Simulation summary

* Y3FeAl3Sn2 (P-62m): r2SCAN magnetic moment 0.00 μB/atom
* rhombohedral MnGe₆Se₈ (No. 148): r²SCAN+rVV10 magnetic moment 0.20 μB/atom